r²SCAN gives F_i in RuO2 [P4_2/mnm] (HF and H2 partial pressures of 1 bar each, compound formation neglected) (remark: not checked against measurements; run without spin, though r2SCAN would give the crystal moments) a common logarithm of the equilibrium F-to-host atom ratio in solid solution at 100 °C of -65.4, a common logarithm of the equilibrium F-to-host atom ratio in solid solution at 400 °C of -38.1 and a common logarithm of the equilibrium F-to-host atom ratio in solid solution at 800 °C of -25.3. PBEsol on rescaled r2SCAN geometries gives F_i in WSi2 [I4/mmm] (HF and H2 partial pressures of 1 bar each, compound formation neglected) (remark: not checked against measurements) a common logarithm of the equilibrium F-to-host atom ratio in solid solution at 100 °C of -81.1, a common logarithm of the equilibrium F-to-host atom ratio in solid solution at 400 °C of -46.9 and a common logarithm of the equilibrium F-to-host atom ratio in solid solution at 800 °C of -30.9. RPBE on rescaled r2SCAN geometries predicts that the bound vacancy–fluorine pair in Au [Fm-3m] (vacancies in thermal equilibrium, HF and H2 partial pressures of 1 bar each, neglecting compound formation) (remark: not checked against measurements; it has a very soft mode at the vacancy, so its vibrations are rough) has a common logarithm of the equilibrium F-to-host atom ratio in solid solution at 100 °C of -28.4, a common logarithm of the equilibrium F-to-host atom ratio in solid solution at 400 °C of -16.9 and a common logarithm of the equilibrium F-to-host atom ratio in solid solution at 800 °C of -11.5. PBEsol on rescaled RPBE geometries gives interstitial F in Co [P63/mmc] (ferromagnetic, under 1 bar each of HF and H2, if no compound forms) (remark: not checked against measurements) a common logarithm of the equilibrium F-to-host atom ratio in solid solution at 100 °C of -66.7, a common logarithm of the equilibrium F-to-host atom ratio in solid solution at 400 °C of -39.0 and a common logarithm of the equilibrium F-to-host atom ratio in solid solution at 800 °C of -26.1. r2SCAN+rVV10 on rescaled r2SCAN geometries gives F_i in HfB2 [P6/mmm] (HF and H2 partial pressures of 1 bar each, compound formation neglected) (remark: not checked against measurements) a common logarithm of the equilibrium F-to-host atom ratio in solid solution at 100 °C of -83.4, a common logarithm of the equilibrium F-to-host atom ratio in solid solution at 400 °C of -48.6 and a common logarithm of the equilibrium F-to-host atom ratio in solid solution at 800 °C of -32.4.